First-principles data

gaseous AlCl3(py)⁻, doublet, anion of: trichloro(pyridine)aluminium by ωB97X-D3(BJ) → Hirshfeld charge on the Al atom 0.41 e, Hirshfeld charge on each Cl atom -0.30 e, Hirshfeld charge on the pyridine ligand -0.47 e, Hirshfeld spin population on the Al atom 0.03, Hirshfeld spin population on each Cl atom 0.00, Hirshfeld spin population on the pyridine ligand 0.97
gaseous AlMeF2⁻, doublet, anion of: difluoro(methyl)aluminium by ωB97X-D3(BJ) → Hirshfeld charge on the Al atom 0.12 e, Hirshfeld charge on the methyl ligand -0.34 e, Hirshfeld charge on each F atom -0.39 e, Hirshfeld spin population on the Al atom 0.80, Hirshfeld spin population on the methyl ligand 0.12, Hirshfeld spin population on each F atom 0.04
gaseous AlH, name: aluminium monohydride by ωB97X-D3(BJ) → Hirshfeld charge on the Al atom 0.22 e, Hirshfeld charge on the H atom -0.22 e
gaseous Al(iBu)2⁺, singlet, cation of: diisobutylaluminium by ωB97X-D3(BJ) → Hirshfeld charge on the Al atom 0.66 e, Hirshfeld charge on each isobutyl ligand 0.17 e